First-principles data

Q: What does scalar-relativistic PBE0 give for an isolated pair of neutral Si and Kr atoms (lowest electronic state found, relative to the separate atoms) (remark: not checked against measurements)?
A: The energy relative to the separated atoms at R = 0.2 Å is 9510.7 eV, the energy relative to the separated atoms at R = 0.25 Å is 5909.8 eV, the energy relative to the separated atoms at R = 0.3 Å is 3841.4 eV, the energy relative to the separated atoms at R = 0.35 Å is 2620.9 eV, the energy relative to the separated atoms at R = 0.4 Å is 1871.2 eV and the energy relative to the separated atoms at R = 0.45 Å is 1386.3 eV.

Task: estimate the scalar-relativistic PBE0 result for an isolated system of one neutral barium atom and one neutral iridium atom (lowest state found, E(AB) − E(A) − E(B)) (remark: not checked against measurements).
Answer: energy relative to the separated atoms at R = 0.4 Å 8973.8 eV, energy relative to the separated atoms at R = 0.45 Å 6255.7 eV, energy relative to the separated atoms at R = 0.5 Å 4514.7 eV, energy relative to the separated atoms at R = 0.6 Å 2501.1 eV, energy relative to the separated atoms at R = 0.7 Å 1437.8 eV and energy relative to the separated atoms at R = 0.8 Å 859.9 eV